Calculated properties

(11-20)-oriented rhombohedral CoCu3Al2 surface in R-3m, slab thickness = 3.9 Å
functional: PBE
density of states within about 0.2 eV of the Fermi level: 0.815 states/eV per atom
largest spin moment on one atom: 1.226 μB

trigonal SnSi3C4 in P3m1
functional: HSE06
theoretical smallest direct gap: 3.616 eV

(110)-oriented tetragonal Sc3In2N5 surface in I4/mmm, slab thickness = 6.8 Å
functional: PBEsol
electron affinity: 3.0 eV

thenardite (Na2SO4) in Fddd, (001) slab, slab thickness = 6.2 Å
functional: PBEsol
mean distance to the nearest neighbour: 1.726 Å
distance between the film's outermost nuclei: 4.827 Å
shortest distance between two atoms: 1.483 Å

(10-10)-oriented rhombohedral WTeO6 surface in R-3, slab thickness = 7.3 Å
functional: HSEsol
theoretical band gap: 2.4 eV

NbWSe2Te2 in P3m1
functional: rev-vdW-DF2
density of states within about 0.4 eV of the Fermi level: 0.466 states/eV per atom

β-Ga2O3 in C2/m, (100) surface, 17.9 Å film
functional: HSE06@PBE
ionization potential: 8.4 eV

YLuTa2O8 in C2, neutral Y interstitial, 24-atom cell
functional: PBE
theoretical widest gap near the Fermi level: 2.614 eV
theoretical gap between filled and empty levels: 0.000 eV